Calculated properties

Compound	Space group	Method	Result
CI4	Cmc21	rev-vdW-DF2	CBM effective mass 1.21 mₑ
NbPt2SSe5	P3m1	r2SCAN+rVV10	DOS near EF (about ±0.2 eV) 0.280 states/eV per atom